First-principles data

formula; symmetry; system; method; remark; result
tetragonal InIr2Sc3; P4/mmm, #123; -; r2SCAN; doubtful; electron mean free path λ (300 K) 13.97 nm
hexagonal AlCuNiNb; P63mc, #186; using the ZrNiCuAl cell parameters; r2SCAN; -; ρ(300 K) 140 micro-ohm cm
triclinic GaAlIn2Te2Se2; P1, #1; -; PET-MAD-S 1.6 (machine-learned potential); -; volume per atom 30 Å³ per atom
trigonal NbTiZr4N6; P3m1, #156; -; SevenNet-0 (machine-learned potential); -; volume per atom 12 Å³ per atom
monoclinic Sn2Pd2Ba; C2/m, #12; +2.4% [100] uniaxial strain, lateral dimensions fixed; HSE06; -; calculated bandgap 0.0 eV
InB5P3Sb3; P3m1; -; PBEsol+D3(BJ); doubtful: it includes the strain energy of another functional's geometry; formation energy from the elements 0.1 eV per atom
tetragonal Ga2LuGe2; I4/mmm, #139; -; PET-OMAD-S (machine-learned potential); -; lowest zone-centre optic mode frequency (negative when imaginary) -71.27 cm^-1
tetragonal Zn2CdS3; I-4m2, #119; (001) plane strained biaxially by +2.25%; LDA; -; volume per atom 21 Å³ per atom
monoclinic Li2SrGeS2Se2; C2, #5; (001) plane strained biaxially by +2%; MS0; -; calculated Eg (direct) 2.273 eV
PbHg4Se4Te; I-4m2; -; HISS; -; calculated bandgap 0.8 eV
Heusler GaRu2Nb; -; -; r2SCAN; -; volume per atom 15 Å³ per atom
Ga6AlP3Bi4; R3m; -; r2SCAN; -; formation energy from the elements -0.1 eV per atom